First-principles data

Within r²SCAN+rVV10, Cl replacing O (site 1 of 3) in orthorhombic SnGa<sub>2</sub>O<sub>4</sub> (space group Ama2, orthorhombic) (1/24 substitution) (remark: doubtful: it includes the strain energy of another functional's geometry) is found to have a ΔE<sub>sub</sub> of 3.66 eV. O replacing N (site 6 of 6) in monoclinic Sc<sub>2</sub>In<sub>3</sub>GaN<sub>6</sub> (space group Cm, monoclinic) (1/24 substitution) was studied in r²SCAN+rVV10, where its ΔE<sub>sub</sub> equals -2.00 eV. Within PBEsol, Sn replacing As in monoclinic Al<sub>6</sub>N<sub>3</sub>P<sub>2</sub>As (space group Pm, monoclinic) (1/4 substitution) is found to have a ΔE<sub>sub</sub> of 1.93 eV. Within PET-OMAD-S (machine-learned potential), I substituting for Te in Sc5Si2Te (space group Fmmm) (1 in 4) is found to have a ΔE<sub>sub</sub> of 1.14 eV. Within PBEsol, Sr replacing Zr in Ruddlesden-Popper Ba<sub>2</sub>ZrO<sub>4</sub> (space group I4/mmm, tetragonal) (1/5 substitution) (remark: doubtful) is found to have a ΔE<sub>sub</sub> of 7.97 eV. Al replacing Cu in cubic KCuF<sub>3</sub> (1/7 substitution) was studied in r²SCAN, where its ΔE<sub>sub</sub> equals -7.73 eV. Within PBEsol, In substituting for Al in Mg2RhAl4Ge2 (space group C2/m) (1 in 16) is found to have a ΔE<sub>sub</sub> of 0.80 eV. Within r²SCAN+D3(BJ), Cl substituting for Br in H6AlO4Br (space group C2/c) (1 in 4) is found to have a ΔE<sub>sub</sub> of -0.28 eV. Se replacing Te (site 6 of 7) in monoclinic CdHg<sub>6</sub>Te<sub>7</sub> (space group Cm, monoclinic) (1/21 substitution) was studied in PET-OMat-S (machine-learned potential), where its ΔE<sub>sub</sub> equals -0.02 eV. Au replacing Pt in monoclinic PtAg<sub>2</sub>Cu<sub>3</sub> (space group Cm, monoclinic) (1/9 substitution) was studied in PBEsol, where its ΔE<sub>sub</sub> equals 0.38 eV. Within r²SCAN, Co replacing Cu in tetragonal Ag<sub>2</sub>CuVTe<sub>4</sub> (space group P-42m, tetragonal) (1/4 substitution) is found to have a ΔE<sub>sub</sub> of 0.32 eV. Within LDA, Sr substituting for In in InTe (space group Fm-3m) (1 in 16) (remark: doubtful: it includes the strain energy of another functional's geometry) is found to have a ΔE<sub>sub</sub> of -2.31 eV. Sr substituting for Ba in Ba4O3 (space group P-43m) (1 in 16) was studied in r²SCAN+D4, where its ΔE<sub>sub</sub> equals -0.07 eV. Hf replacing Nb (site 1 of 2) in trigonal ZrNb<sub>2</sub>WN<sub>4</sub> (space group P3m1, trigonal) (1/8 substitution) was studied in HSE06, where its ΔE<sub>sub</sub> equals -0.86 eV. As replacing P in rhombohedral Zr<sub>5</sub>P<sub>2</sub>S<sub>4</sub> (space group R-3m, rhombohedral) (1/6 substitution) was studied in rVV10, where its ΔE<sub>sub</sub> equals 0.84 eV. Li substituting for Pd in TaPd (space group P4/nmm) (1 in 16) was studied in rev-vdW-DF2 (remark: doubtful: it includes the strain energy of another functional's geometry), where its ΔE<sub>sub</sub> equals 1.36 eV.